First-principles data

When adsorbed BOH on Ru(0001) is calculated with optB88-vdW//rev-vdW-DF2 (remark: the same calculation in rev-vdW-DF2 missed its lab check), the formation energy taking BH<sub>3</sub>(g), H<sub>2</sub>O(g) and H<sub>2</sub>(g) as reference states is -2.64 eV.

We ran optB88-vdW//rev-vdW-DF2 on cyclic CCCCHCH(O)CH adsorbed on the Mo(110) surface (remark: the same calculation in rev-vdW-DF2 missed its lab check; some starts fell apart, so it may be short-lived) and found that its formation energy taking H<sub>2</sub>O(g), CH<sub>4</sub>(g) and H<sub>2</sub>(g) as reference states is 5.88 eV.

When interstitial F in a-InGaZnO<sub>4</sub> at a reduced density of 5.24 g/cm³ (fluoride site at q = -1, bond lengths F–Zn 1.96 Å and F–In 2.17 Å, E<sub>F</sub> at the CBM, referenced to ½F<sub>2</sub>) is calculated with HISS (remark: a learned potential made the glass; not checked against measurements; one site in one model), the charged-state formation energy (q = -1) is -3.95 eV.